First-principles data

| crystal | system | functional | remark | result |
|---|---|---|---|---|
| a-HfO2 (6.7 OH/nm²) | surface O atom (bonded to 2 H and Hf; donating an H bond to O; 1.2 Å below the adsorbate-free surface's top heavy atom) beside intact adsorbed HF, adsorbed at an areal density of 0.84/nm² | PBEsol ΔSCF on r2SCAN+rVV10 geometries | its lab check passed, but had no case like this; one small patch, and a learned potential made the glass; partly dissociated, with a bond stretched by over 18%; at best metastable, as a reacted form is lower | core-level O 1s binding energy (from the vacuum level of the adsorbate-free surface, calibrated to one measured line) 536.03 eV; core-level O 1s binding-energy shift (relative to the substrate's own line) 1.52 eV |
| amorphous oxide of In and Ga in the atomic ratio 3:1 | O atom (neighbours In at 2.08 Å (which has 4 O), In at 2.09 Å (4 O), In at 2.18 Å (6 O); 2.89 Å from the defect) at an O vacancy holding one H (charge 0; as H on metal; the missing O was bonded to 2 In and 1 Ga; nearest metals In at 2.0 Å, In at 2.1 Å, In at 3.4 Å, In at 3.5 Å and In at 3.7 Å) | HSE06 on r2SCAN geometries | not checked against measurements; a learned potential made the glass; this form is never the stable one in HSE06 | isotropic ¹⁷O hyperfine coupling -99.0 MHz; principal ¹⁷O hyperfine value (smallest in size) -73.0 MHz; principal ¹⁷O hyperfine value (middle in size) -74.0 MHz; principal ¹⁷O hyperfine value (largest in size) -152 MHz |